First-principles data

Crystal; Symmetry; Method; Remark; Result
BiLuY; P4/nmm; r²SCAN; -; "density 9.148 g/cm³; mean distance to the nearest neighbour 3.181 Å; lattice constant a 4.490 Å; lattice constant c 8.516 Å; mean distance from the Bi site to its 9 nearest neighbours 3.243 Å"
BiCs6S6Sb; R3m; LDA; -; volume 33.7 Å³/atom
CuSbSr; P63/mmc; GGA-PBEsol; -; formation energy -0.71 eV/atom
FeGe2Ti2; P4/mbm; GAM; doubtful: it relaxed to a cell whose proportions differ from the given one's by over 8%; formation energy -0.42 eV/atom